First-principles data

| Compound | Case | Method | Remark | Isotropic ⁶⁷Zn hyperfine coupling [MHz] | Principal ⁶⁷Zn hyperfine value (smallest in size) [MHz] | Principal ⁶⁷Zn hyperfine value (middle in size) [MHz] | Principal ⁶⁷Zn hyperfine value (largest in size) [MHz] |
|---|---|---|---|---|---|---|---|
| amorphous GaZnO_x (Ga/Zn = 1/1) | Zn atom (neighbours O at 1.94, 2.02, 2.03 and 2.11 Å; H at 1.89 Å; nearest metal Zn at 2.80 Å; 1.89 Å from the defect) at interstitial H (charge 0; as H on metal; nearest metals Zn at 1.8 Å, Zn at 1.9 Å, Ga at 2.5 Å, Ga at 3.2 Å and Zn at 3.5 Å) | HSE06 on r2SCAN geometries | a learned potential made the glass; the structure isn't a minimum in HSE06; the isotropic part lacks core polarization; this form is never the stable one in HSE06 | -31.6 | -22.7 | -32.3 | -39.8 |
| amorphous InGaZnO4 cooled from the melt at 3 K/ps | Zn atom (neighbours O at 1.90, 1.90 and 2.02 Å; nearest metal Zn at 3.00 Å; 1.75 Å from the defect) at an O vacancy (charge +1; the missing O was bonded to 2 In, 1 Ga and 1 Zn; nearest metals Zn at 1.8 Å, In at 2.0 Å, Ga at 2.1 Å, In at 3.1 Å and Ga at 3.6 Å) | LAK on r2SCAN geometries | not checked against measurements; a learned potential made the glass; it may ionize in a larger cell; the isotropic part lacks core polarization; this form is never the stable one in HSE06 | 77.0 | 66.0 | 73.0 | 91.0 |
| amorphous In-Ga-Zn oxide (In:Ga:Zn = 1:3:6) | Zn atom (neighbours O at 1.89, 2.06 and 2.07 Å; nearest metal Zn at 2.64 Å; 1.95 Å from the defect) with the most spin in its sphere at an O vacancy (charge +1; the missing O was bonded to 4 Zn; nearest metals Zn at 1.9 Å, Zn at 2.0 Å, Zn at 2.8 Å, Zn at 2.9 Å and Zn at 3.2 Å) | r²SCAN | not checked against measurements; a learned potential made the glass; the isotropic part lacks core polarization; this form is never the stable one in HSE06 | 382 | 370 | 373 | 403 |
| non-crystalline In–Ga–Zn oxide with [In]:[Ga]:[Zn] = 1:3:2 | Zn atom (neighbours O at 2.01, 2.02, 2.09 and 2.10 Å; H at 1.94 Å; nearest metal Ga at 2.89 Å; 1.94 Å from the defect) at interstitial H (charge 0; as H on metal; nearest metals Zn at 1.9 Å, In at 2.2 Å, Ga at 2.2 Å, Ga at 3.1 Å and Ga at 3.3 Å) | r²SCAN | a learned potential made the glass; the structure isn't a minimum in HSE06; the isotropic part lacks core polarization; this form is never the stable one in HSE06 | -20.0 | -12.2 | -22.5 | -25.2 |
| amorphous GaZnO_x (Ga/Zn = 1/5) | Zn atom (neighbours O at 1.97, 1.98, 1.98 and 2.00 Å; nearest metal Zn at 2.79 Å; 3.03 Å from the defect) at interstitial H (charge 0; as H on metal; nearest metals Zn at 1.7 Å, Zn at 1.7 Å, Ga at 2.9 Å, Zn at 3.0 Å and Zn at 3.1 Å) | r²SCAN | a learned potential made the glass; the structure isn't a minimum in HSE06; the isotropic part lacks core polarization; this form is never the stable one in HSE06 | -9.0 | -7.6 | -8.7 | -10.7 |
| non-crystalline In–Ga–Zn oxide with [In]:[Ga]:[Zn] = 1:1:2 | Zn atom (neighbours O at 1.91, 1.98, 2.17 and 2.20 Å; nearest metal In at 2.79 Å; 2.19 Å from the defect) at an O vacancy (charge +1; the missing O was bonded to 1 In and 2 Zn; nearest metals Zn at 1.7 Å, Zn at 2.2 Å, In at 2.2 Å, Zn at 2.8 Å and In at 3.2 Å) | r²SCAN | not checked against measurements; a learned potential made the glass; it may ionize in a larger cell; the isotropic part lacks core polarization; this form is never the stable one in HSE06 | 26.4 | 21.5 | 25.8 | 32.0 |
| amorphous In-Zn oxide (In:Zn = 1:3) | Zn atom (neighbours O at 1.89, 1.93, 1.95 and 1.95 Å; nearest metal Zn at 2.73 Å; 4.03 Å from the defect) at interstitial H (charge 0; as H on metal; nearest metals Zn at 1.7 Å, Zn at 2.0 Å, Zn at 2.2 Å, Zn at 2.7 Å and Zn at 2.8 Å) | r²SCAN | a learned potential made the glass; the structure isn't a minimum in HSE06; the isotropic part lacks core polarization; this form is never the stable one in HSE06 | 3.3 | 1.2 | 2.3 | 6.4 |
| amorphous In-Zn oxide (In:Zn = 1:1) | Zn atom (neighbours O at 1.93, 1.96 and 1.97 Å; nearest metal In at 3.07 Å; 1.89 Å from the defect) at an O vacancy (charge +1; the missing O was bonded to 2 In and 3 Zn; nearest metals Zn at 1.9 Å, In at 2.2 Å, Zn at 2.4 Å, Zn at 2.6 Å and In at 2.6 Å) | r²SCAN | not checked against measurements; a learned potential made the glass; it may ionize in a larger cell; the isotropic part lacks core polarization; this form is never the stable one in HSE06 | 128 | 118 | 122 | 143 |
| non-crystalline In–Ga–Zn oxide with [In]:[Ga]:[Zn] = 2:1:3 | Zn atom (neighbours O at 1.90, 2.01, 2.01 and 2.07 Å; nearest metal Zn at 2.96 Å; 4.96 Å from the defect) at an O vacancy (charge +1; the missing O was bonded to 2 In and 2 Zn; nearest metals Zn at 2.0 Å, In at 2.1 Å, In at 2.4 Å, Zn at 2.8 Å and In at 3.4 Å) | r²SCAN | not checked against measurements; a learned potential made the glass; it may ionize in a larger cell; the isotropic part lacks core polarization; this form is never the stable one in HSE06 | 24.6 | 23.9 | 24.0 | 25.9 |
| amorphous GaZnO_x (Ga/Zn = 1/2) | Zn atom (neighbours O at 1.93, 1.95, 2.00 and 2.09 Å; nearest metal Zn at 2.91 Å; 2.7 Å from the defect) at interstitial H (charge 0; as H on metal; nearest metals Zn at 1.6 Å, Zn at 1.7 Å, Ga at 2.6 Å, Zn at 2.7 Å and Zn at 2.9 Å) | LAK on r2SCAN geometries | a learned potential made the glass; the structure isn't a minimum in HSE06; the isotropic part lacks core polarization; this form is never the stable one in HSE06 | -14.7 | -13.5 | -13.7 | -16.8 |
| non-crystalline In–Ga–Zn oxide with [In]:[Ga]:[Zn] = 3:1:2 | Zn atom (neighbours O at 1.88, 1.98 and 2.04 Å; nearest metal In at 2.95 Å; 2.06 Å from the defect) at an O vacancy (charge +1; the missing O was bonded to 1 In, 1 Ga and 2 Zn; nearest metals Ga at 2.0 Å, Zn at 2.1 Å, Zn at 2.3 Å, In at 2.6 Å and Ga at 3.3 Å) | HSE06 on r2SCAN geometries | not checked against measurements; a learned potential made the glass; the isotropic part lacks core polarization; this form is never the stable one in HSE06 | 180 | 172 | 174 | 195 |
| amorphous InZnO_x (In/Zn = 1/2) | Zn atom (neighbours O at 1.96, 1.97, 2.10 and 2.11 Å; H at 1.74 Å; nearest metal Zn at 2.93 Å; 1.74 Å from the defect) at interstitial H (charge 0; as H on metal; nearest metals Zn at 1.7 Å, Zn at 1.8 Å, In at 2.3 Å, In at 2.7 Å and Zn at 3.5 Å) | r²SCAN | a learned potential made the glass; the isotropic part lacks core polarization; this form is never the stable one in HSE06 | 4.7 | -2.4 | -4.3 | 20.7 |